Calculated properties

At the hybrid DFT (HSE06) level, a neutral S-on-Mg antisite in MgZn2SSe2 (I-4m2) (54-atom cell) shows an average displacement of first-nearest-neighbor atoms away from the defect site of 0.046 Å and a greatest distance moved by any host atom of 0.245 Å.
At the DFT (r2SCAN) level, the neutral V_Zn defect (next to 2 S and 2 Se) in Zn₄SSe₂Te (Amm2) (simulation box of 32 atoms) shows an average displacement of first-nearest-neighbor atoms away from the defect site of 0.021 Å and a greatest distance moved by any host atom of 0.233 Å.
At the DFT (r2SCAN) level, the neutral Sc_Y defect (6-fold site) in Y₃ScO₆ (yttrium scandium oxide) (Cmc2₁) (simulation box of 40 atoms) shows an average displacement of first-nearest-neighbor atoms away from the defect site of -0.114 Å and a greatest distance moved by any host atom of 0.198 Å.
At the DFT (r2SCAN) level, a neutral Cu vacancy (site 1 of 5) in AgCu7 (P2/m) (32-atom cell) shows an average displacement of first-nearest-neighbor atoms away from the defect site of -0.023 Å and a greatest distance moved by any host atom of 0.049 Å.